Simulation summary

Crystal; Symmetry; System; Functional; Remark; Result
Al₅AgNi₄; P4/mmm, #123; neutral antisite Ni on the Ag sublattice, periodic cell with 40 atoms; HSE06; -; density of states within about 0.4 eV of the Fermi level 0.259 states/eV per atom
LaCaSr₂Te₄; P2/m, #10; -; r2SCAN+SOC; -; density of states within about 0.4 eV of the Fermi level 0.353 states/eV per atom
WNi₂Fe; P4/mmm, #123; -; r2SCAN+rVV10; -; density of states within about 0.4 eV of the Fermi level 0.741 states/eV per atom
Rh₃FeSc₄; I4/mmm, #139; neutral antisite Sc on the Rh sublattice (site 2 of 2), periodic cell with 32 atoms; HSE06; doubtful: the average over energy may be far from the value at the Fermi level itself, and can even change the other way; density of states within about 0.4 eV of the Fermi level 0.306 states/eV per atom
HfNi3Zn2; P-3m1; Cd substituting for Zn (next to 3 Hf, 8 Ni and 3 Zn), 1 in 12; HSE06; -; density of states within about 0.4 eV of the Fermi level 0.431 states/eV per atom
ordered Ta₁.₅Nb₀.₅Ga; Amm2, #38; -; N12; -; "density of states within about 0.4 eV of the Fermi level 0.826 states/eV per atom; energy of mixing from Nb2Ga and Ta2Ga in the I4/mmm structure 0.536 meV/atom"
W₅Ta₄; I4/mmm, #139; -; LDA; -; density of states within about 0.4 eV of the Fermi level 0.652 states/eV per atom
Pt₇CoGe₄; Pm, #6; -; PBEsol; doubtful: it relaxed to a cell whose proportions differ from the given one's by over 8%; "density of states within about 0.4 eV of the Fermi level 0.389 states/eV per atom; energy of mixing from Co2Ge and Pt2Ge in the Pnma structure 36.68 meV/atom"
Au₂YMg₂; I4/mmm, #139; Ga-for-Au substitution, substituted fraction x = 1/10; r2SCAN+SOC; -; density of states within about 0.4 eV of the Fermi level 0.482 states/eV per atom
WAs₂; C2/m, #12; neutral antisite W on the As sublattice (8-fold site), periodic cell with 36 atoms; PBEsol; -; density of states within about 0.4 eV of the Fermi level 0.464 states/eV per atom
V₅Sb₄; I4/m, #87; Nb-for-vanadium substitution (12-fold site), substituted fraction x = 1/15; r²SCAN; -; density of states within about 0.4 eV of the Fermi level 0.692 states/eV per atom
Mn₄CrW; F4̄3m, #216; Ni-for-Cr substitution, substituted fraction x = 1/4; HISS; -; density of states within about 0.4 eV of the Fermi level 0.642 states/eV per atom
A15 Cr₃Ge; -; Sn-for-Ge substitution, substituted fraction x = 1/8; HSE06; -; density of states within about 0.4 eV of the Fermi level 0.545 states/eV per atom
ZnCa₃; Cmcm, #63; neutral Ca vacancy (6-fold site), periodic cell with 24 atoms; r²SCAN; -; density of states within about 0.4 eV of the Fermi level 0.973 states/eV per atom
NbMoO5; P4/nmm; N substituting for O (next to 1 Nb), 1 in 20; HSE06; -; density of states within about 0.4 eV of the Fermi level 0.159 states/eV per atom
SnCuBa; P6₃/mmc, #194; -; r2SCAN+rVV10; -; density of states within about 0.4 eV of the Fermi level 0.670 states/eV per atom
In6N3PAs2; P3m1; Zn substituting for In (site 1 of 6), 1 in 18; v2-sregTM; -; density of states within about 0.4 eV of the Fermi level 0.148 states/eV per atom
Al₂Ta₅TiC₄; P3m1, #156; Mg-for-Ti substitution, substituted fraction x = 1/4; r2SCAN+SOC; -; density of states within about 0.4 eV of the Fermi level 0.275 states/eV per atom
NbTiZrN₃; I4mm, #107; -; r²SCAN; -; density of states within about 0.4 eV of the Fermi level 0.367 states/eV per atom
Sn₃In₅Au₄; R3m, #160; Cd-for-In substitution (site 1 of 5), 6.67% Cd doping; HSE06; -; density of states within about 0.4 eV of the Fermi level 0.319 states/eV per atom
Zn₁₃Ni; C2/m, #12; -; BEEF-vdW; -; density of states within about 0.4 eV of the Fermi level 0.233 states/eV per atom
TiNbCo4Al2; P-4m2; Zr substituting for Ti, 1 in 4; HSE12s; -; density of states within about 0.4 eV of the Fermi level 0.572 states/eV per atom
CeSi₂; I4₁/amd, #141; -; r2SCAN+SOC; -; density of states within about 0.4 eV of the Fermi level 1.883 states/eV per atom
SnBeLi₂; F4̄3m, #216; -; TM; -; density of states within about 0.4 eV of the Fermi level 0.059 states/eV per atom